Compound, Space group, Theory, Computed bandgap energy [eV], expt.
Cd₃PCl₃, "Pm3̄m, #221", HSE06, 0.59, Cd3PCl3 (phase not stated): optical gap = 2.7 eV (UV-visible absorption)
SrHf(BO₃)₂, "R3̄, #148", DD-r²SCANH with spin-orbit coupling, 8.85, -